Calculations on an atomically thin sheet of Ge2SeTe (+1.5% biaxial strain in its plane) with DFT-LDA yield an elastic strain energy of 3.853 meV/atom and an avg. in-plane σ2D (tension > 0) of 0.963 N/m.
With PBEsol+D3, we obtain for orthorhombic SiS2 [Ibam] (-4.5% biaxial strain in the (010) plane) (remark: doubtful: it relaxed to a cell whose proportions differ from the given one's by over 8%) an elastic strain energy of 19.78 meV/atom and a mean in-plane stress (negative in compression) of -3.012 GPa.
With PET-MAD-S 1.6 (machine-learned potential), we obtain for trichromium dicarbide [Cmcm] (+3% biaxial strain in the (001) plane, other dimensions held) an elastic strain energy of 30.96 meV/atom and a mean in-plane stress (negative in compression) of 17.62 GPa.
Calculations on La3Cu3Bi4 [I-43d] (-1% uniaxial strain along [110]) with DFT (r2SCAN) yield an elastic strain energy of 0.958 meV/atom and a σ_uniaxial (tensile > 0) of -1.123 GPa.